First-principles data

1. glassy In0.45Ga0.28Ge0.27O1.635: r2SCAN+rVV10 (remark: a learned potential made the glass) average Born effective charge of Ga 2.97 e, average Born effective charge of Ge 3.52 e, average Born effective charge of In 3.28 e, average Born effective charge of O -1.98 e
2. amorphous Ge₀.₃₄Si₀.₁₉Te₀.₀₉₄Se₀.₃₇₆: HSE06 (remark: a learned potential made the glass) calculated Eg excluding tail states 1.881 eV
3. amorphous In42Ga28Sn19Zn11 oxide: r2SCAN (remark: a learned potential made the glass) static relative permittivity 14.766
4. amorphous Sn50Ge28W17Al5 oxide: r2SCAN+rVV10 (remark: a learned potential made the glass) ion-clamped dielectric constant 3.77, static relative permittivity 11.7
5. amorphous Al61Ti29La10 oxide: r2SCAN (remark: a learned potential made the glass) static relative permittivity 16.177
6. amorphous In₀.₇₄W₀.₁₅Sn₀.₁₁O₁.₇₈: r2SCAN+rVV10 (remark: a learned potential made the glass) density (d) 6.867 g/cm^3, Young's modulus E 97.540 GPa, mean number of nearest neighbours around a cation 5.621, mean nearest-neighbour bond distance 2.101 Å, per-atom formation energy -1.880 eV/atom
7. amorphous TeO₂–B₂O₃ (70 mol% TeO₂, 30 mol% B₂O₃): r2SCAN+rVV10 (remark: a learned potential made the glass; this method failed its lab check; its conductivities tend to be low) kAF (T = 600 K) 0.564 W m-1 K-1
8. amorphous Al46Hf32Si22 oxide: r2SCAN+rVV10 (remark: a learned potential made the glass; this method failed its lab check; its conductivities tend to be low) kAF (T = 100 K) 0.356 W m-1 K-1, kAF (T = 150 K) 0.521 W m-1 K-1, kAF (T = 200 K) 0.649 W m-1 K-1, kAF (T = 250 K) 0.747 W m-1 K-1, kAF (T = 400 K) 0.915 W m-1 K-1, kAF (T = 500 K) 0.972 W m-1 K-1
9. amorphous Sn56Mg23Zn16W5 oxide: r2SCAN with HSE06's shift (remark: a learned potential made the glass) calculated optical band gap Eg from the Tauc plot 3.112 eV, index of refraction (n) for 633 nm light 1.988
10. amorphous Sb₀.₅₅Te₀.₄S₀.₀₅: r2SCAN+rVV10 (remark: a learned potential made the glass) density (d) 5.889 g/cm^3, Young's modulus E 24.396 GPa, mean coordination 2.770, mean nearest-neighbour bond distance 2.876 Å, per-atom formation energy 0.023 eV/atom
11. amorphous carbon-hydrogen (55 at.% C and 45 at.% H, density 2.090 g/cm³): r2SCAN+rVV10 (remark: a learned potential made the glass; the glass is under strong stress; this method failed its lab check; its conductivities tend to be low) kAF (T = 100 K) 0.401 W m-1 K-1, kAF (T = 150 K) 0.674 W m-1 K-1, kAF (T = 200 K) 0.913 W m-1 K-1, kAF (T = 250 K) 1.11 W m-1 K-1, kAF (T = 400 K) 1.54 W m-1 K-1, kAF (T = 500 K) 1.71 W m-1 K-1
12. amorphous Si60Y40 oxide: r2SCAN (remark: a learned potential made the glass) ΔE_form -3.264 eV/atom
13. amorphous Si₀.₆La₀.₂₁Y₀.₁₉O₁.₈: HSE06 (remark: a learned potential made the glass) calculated bandgap with tail states 5.755 eV
14. amorphous Zr₀.₅₁Ba₀.₂₈Ti₀.₂₁O₁.₇₂: r2SCAN+rVV10 (remark: a learned potential made the glass; this method failed its lab check; its conductivities tend to be low) kAF (T = 600 K) 0.852 W m-1 K-1
15. amorphous Si45Y39Al8Sc8 oxide: HSE06 (remark: a learned potential made the glass) calculated bandgap with tail states 5.761 eV
16. amorphous Cu75La25: r2SCAN (remark: a learned potential made the glass; this method failed its lab check) thermal conductivity at 300 K 5.90 W m-1 K-1, electronic part of the thermal conductivity (κel) at 300 K 5.48 W m-1 K-1, vibrational thermal conductivity κ_vib (300 K) 0.42 W m-1 K-1